DFT results

LC-ωPBE-D3(BJ)/SMD//B3LYP-D4 run on NH3-assisted hydrolysis of the Ge–Ge bond in the germanium cluster model GeH(GeH3)2-GeH3 in aqueous solution, 3 additional explicit water molecules, 1 M etchant, direct pathway without adduct formation (remark: this method missed its lab check; the change with temperature is unreliable; ωB97M-V's barriers for Ge and SiGe are far above those from measured etch rates) finished: per-bond log10 TST rate (rate in s⁻¹) for 1 M etchant at T = 80 °C = -10.5
r2SCAN with semicore states run on amorphous 2:3:1 indium-gallium-zinc oxide, O atom (bonded to 2 In and 1 Ga at 1.83 to 2.13 Å), defect-free, melt-quenched sample 6 (remark: such values missed their lab check; a learned potential made the glass) finished: NQCC C_Q for ¹⁷O = 4.99 MHz
PBEsol on r2SCAN geometries run on InGaAs2, lattice As atom given an initial recoil energy, zinc blende, CuAu-type order, NN shell 2 Ga + 2 In, N = 144 atoms, 0 K, recoil direction d = [1, -0.03, 0.14] at 47° to the nearest bond, impact parameter 1.8 Å w.r.t. the Ga atom 4.5 Å ahead, one trajectory, E_recoil = 11.9 eV (remark: not checked against measurements) finished: trajectory maximum of E_pot − E_pot(perfect crystal) = 8.24 eV
r2SCAN run on macedonite (lead titanate), carbon at the oxygen position, 2c Wyckoff site, 2 Ti neighbors, mean distance 1.97 Å finished: Bader charge on C for defect charge state q = +6 = 2.33 e
RPBE at r2SCAN's lattice run on 4H-silicon carbide, oxygen–titanium defect pair (O_C–Ti_Si), 4H polytype, charge -1, Cs symmetry, local vibrational mode: the only one, in a phonon gap (remark: its lab check passed, but had no case like this) finished: wave number within the harmonic approximation = 631 cm⁻¹
LAK on r2SCAN geometries run on amorphous indium gallium oxide with an atomic In:Ga ratio of 1:2, Ga atom (bonded to 4 O; 3.59 Å from the defect) at interstitial H (charge -1; as H on metal; nearest metals In at 1.7 Å, In at 2.3 Å, Ga at 3.0 Å, In at 3.1 Å and Ga at 3.1 Å) (remark: such values missed their lab check; a learned potential made the glass; usually not the lowest form at this charge) finished: ⁷¹Ga QCC (C_Q) = 15.4 MHz
transition-state theory with Eckart tunneling on PBE0-D3(BJ)//ωB97X-D3(BJ) run on reaction of GeH4 with CH3C(O)OH to form GeH3OC(CH3)(O) and H2 in the gas phase (remark: the same calculation in ωB97M-V missed its lab check on rates) finished: log₁₀ of the second-order rate constant (cm³ molecule⁻¹ s⁻¹) in the infinite-pressure limit at 100 °C = -32.3, log₁₀ of the second-order rate constant (cm³ molecule⁻¹ s⁻¹) in the infinite-pressure limit at 200 °C = -28.3, log₁₀ of the second-order rate constant (cm³ molecule⁻¹ s⁻¹) in the infinite-pressure limit at 300 °C = -25.6, log₁₀ of the second-order rate constant (cm³ molecule⁻¹ s⁻¹) in the infinite-pressure limit at 400 °C = -23.7
r2SCAN+rVV10 on rescaled rev-vdW-DF2 geometries run on F diffusion toward the bulk at the W(110) surface, adsorbed fluorine at 10.5 atoms per nm² (6 per cell), only the most loosely bound atom below the surface, moving from its most favorable site at most 2.15 Å deep to the most favorable one between 2.15 and 4.3 Å deep (remark: not checked against measurements; the saddle leads to a state with another adatom moved; not the effective barrier, as the route passes a lower minimum that would trap the atom) finished: saddle-point energy relative to the initial site, ZPE not included = 1.99 eV
r2SCAN-D4//rev-vdW-DF2 run on solid Y(hfac)3(C4H6N2)2 (C4H6N2 has SMILES Cn1ccnc1), molecular crystal, C2/c, Z = 2 per primitive cell, hypothetical packing taken from the Dy analogue, ordered model of a disordered structure (remark: the same calculation in rev-vdW-DF2 missed its lab check on differences between like compounds) finished: static-lattice sublimation energy = 161.8 kJ/mol, solid-to-gas enthalpy change at 298 K = 154.5 kJ/mol, static sublimation energy (D4 dispersion term only) = 93.0 kJ/mol
LAK on r2SCAN geometries run on amorphous 1:1:4 indium-gallium-zinc oxide, In atom (bonded to 6 O at 2.09 to 2.24 Å), defect-free, melt-quenched sample 5 (remark: such values missed their lab check, which had only other elements; a learned potential made the glass) finished: ¹¹⁵In NMR quadrupolar coupling parameter C_Q = -164 MHz
PBEsol ΔSCF on r2SCAN+rVV10 geometries run on AlN(10-10), with one NH2 on each top Al and one H on each top N, Cl atom (bonded to Al) of intact adsorbed AlCl3, coverage 1.08 per nm² (remark: not checked against measurements) finished: Cl 2p3/2 binding energy minus that of Cl bonded to Al in gaseous AlCl3 = -4.22 eV
r2SCAN+rVV10 run on MFM capacitor at V = 0 (film: Pca21 HfO2 (001), both electrodes: Mo (110)), 8 cation planes thick, bcc Mo strained to fit the film, abrupt single-domain model, polarization counted from cubic fluorite, with 1/2 O added and 1/2 H added for each outermost cation at its top interface, polarized toward the top interface (remark: not checked against measurements) finished: E_⊥ in the film (normal to the film plane, negative if opposing P) = -0.8 MV/cm
r2SCAN ΔSCF on HSE06 geometries run on a-HfO2-coated a-InGaZnO4, O atom (bonded to 1 H at 0.99 Å, 1 Zn at 1.99 Å and 1 In at 2.02 Å; bonded to the added H; 2.1 Å into the amorphous InGaZnO4 from the interface) at Si on Ga's site with added H (charge +2; 2.6 Å into the amorphous InGaZnO4 from the interface) in a stack (remark: atoms' shifts narrowly missed their lab check; one small model of the interface; includes a wider rearrangement of the stack) finished: ΔE_B(O 1s) relative to the same atom in the defect-free system = 1.64 eV
r2SCAN run on amorphous gallium zinc oxide with an atomic Ga:Zn ratio of 2:1, Ga atom (neighbours O at 1.81, 1.82, 1.89 and 2.05 Å; nearest metal Zn at 2.81 Å; 2.94 Å from the defect) at an O vacancy (charge +2; the missing O was bonded to 2 Ga and 1 Zn; nearest metals Zn at 2.4 Å, Ga at 2.5 Å, Ga at 2.8 Å, Ga at 2.9 Å and Zn at 3.3 Å) (remark: not checked against measurements; a learned potential made the glass; without the cell's charged background, about 0.2 eV higher per unit of positive charge; with the core hole its sign may differ) finished: Ga 1s BE shift (initial state only) vs. mean Ga BE of the defect-free film = 0.55 eV, initial-state Ga 1s core-level shift (CLS) from the same atom's binding energy in the pristine structure = 0.62 eV
DD-PBE0 on HSE06 geometries run on zinc-blende gallium arsenide (space group #216), nitrogen–silicon defect pair (N_As–Si_Ga), charge 0, spin 1/2, about Cs symmetry, nucleus: N with 1 Si at 1.83 Å and 3 Ga at 2.14 to 2.16 Å, part of the defect, 1.83 Å from the atom with the most spin (remark: this charge is never the stable one; probably depends on the cell's size) finished: isotropic part of the nitrogen-14 hyperfine tensor = 146 MHz, dipolar hyperfine coupling T of ¹⁴N (A∥ = A_iso + 2T) = 0.35 MHz, e²Qq/h (¹⁴N) = 0.48 MHz, N↑ − N↓ in the atom's Voronoi cell = 0.061 electrons
r2SCAN run on NbN (niobium nitride) (space group #187), interstitial iridium (Ir_i) diffusion finished: net Bader charge of the Ir atom in the transition state = -0.67 e, m_Ir at the TS = 0 μ_B, saddle-point relaxation volume = 25.6 Å3, shortest Ir-N interatomic distance at the saddle point = 1.98 Å, shortest Ir-Nb interatomic distance at the saddle point = 2.24 Å
HSE06-D3//r2SCAN+rVV10 run on GaMe3 adsorbed on GaN(10-10), with one OH on each top Ga and one H on each top N, molecular adsorption, coverage 1.01 nm⁻² (remark: not checked against measurements) finished: E_ad (negative values indicate attraction to the surface) = -1.04 eV
r2SCAN on r2SCAN+rVV10 geometries run on α-Al2O3 (0001) (hydroxylated, bridging OH: 15.3 nm⁻²), surface Al atom (bonded to 5 O; 1.4 Å below the adsorbate-free surface's top heavy atom) beside intact adsorbed NbCl5, at a coverage of 0.73/nm² (remark: a bond of the surface opens) finished: atoms-in-molecules (AIM) charge on Al in the ground state = 2.50 e, q_Bader(Al) with the core hole (hole charge included) = 2.96 e
LAK on r2SCAN geometries run on bulk ZnO (P63mc) in which titanium occupies 6.25% of the zinc positions (impurity density 2.6×10²¹ cm⁻³), neutral-dopant supercell, cell held at the pristine r2SCAN lattice, mirror-only site symmetry, spin-orbit coupling omitted (remark: not checked against measurements; another form is close in energy, and other methods may prefer it) finished: penetration of the Fermi level into the rigid conduction band of the undoped host filled with as many electrons = 1.737 eV, electronic density of states at E_F from the undoped band structure, rigidly filled with the same number of conduction electrons = 3.3e+21 per eV per cm³
collision-limit rate theory on ωB97M-V//ωB97X-D3(BJ) run on protolytic cleavage of a ligand from IrCl(CO)3 by HN(CH3)2 yielding Ir(N(CH3)2)(CO)3 and HCl in the gas phase (remark: this method missed its lab check on rates; no saddle was found, and the real rate may be far lower) finished: log10 of an upper bound on the high-pressure-limit rate coefficient in cm³ molecule⁻¹ s⁻¹ at 100 °C = -25.2, log10 of an upper bound on the high-pressure-limit rate coefficient in cm³ molecule⁻¹ s⁻¹ at 200 °C = -22.1, log10 of an upper bound on the high-pressure-limit rate coefficient in cm³ molecule⁻¹ s⁻¹ at 300 °C = -20.1, log10 of an upper bound on the high-pressure-limit rate coefficient in cm³ molecule⁻¹ s⁻¹ at 400 °C = -18.7
PBEsol on r2SCAN geometries run on Pd2Si (palladium silicide) (space group #189), vacancy-mediated potassium diffusion, substitutional on the Pd site, paired with a Pd vacancy, chemical potentials limited by the elemental phases or spontaneous vacancy formation, competing compounds neglected (remark: the same calculation in r2SCAN missed its lab check; diffusion in real samples may be far faster) finished: activation energy of diffusion with equilibrium vacancies, Pd-rich = 2.56 eV, activation energy of diffusion with equilibrium vacancies, Si-rich = 1.42 eV
RPBE run on Bi diffusion in the Cu bulk (remark: the same calculation in r2SCAN missed its lab check) finished: energy of Bi in the substitutional position above its ground-state configuration there = 0.00 eV, relative energy of the substitutional Bi–vacancy pair on Cu sites, referenced to the most stable Bi state there = 0.49 eV
r2SCAN run on amorphous In-Zn oxide (In:Zn = 1:5), H atom (neighbours Zn at 1.71 Å (which has 3 O), In at 1.87 Å (4 O); nearest O at 2.49 and 2.50 Å) at interstitial H (charge -1; as H on metal; nearest metals Zn at 1.7 Å, In at 1.9 Å, Zn at 2.7 Å, Zn at 2.8 Å and Zn at 3.0 Å) (remark: such values missed their lab check, which had only other elements; a learned potential made the glass; usually not the lowest form at this charge; includes a lasting rearrangement of the glass) finished: ²H C_Q = 0.061 MHz, electric field gradient asymmetry parameter = 0.26
r2SCAN ΔSCF on r2SCAN+rVV10 geometries run on Ru(0001)-(1×1)-H with H in all fcc hollows, N atom (in C16H40N4Ta, which has no bond to the surface; bonded to C and Ta) of reacted Ta(NtBu)(NEt2)3 (turned into C16H40N4Ta (with H from the slab, with no bond to the surface)), at a coverage of 0.63/nm² (remark: its lab check passed, but had no case like this; other products may be lower; the hole is probably overscreened in this small cell; a charge-transfer final state, so the main line may lie higher) finished: BE(N 1s) relative to the Fermi edge with single-line experimental calibration = 397.96 eV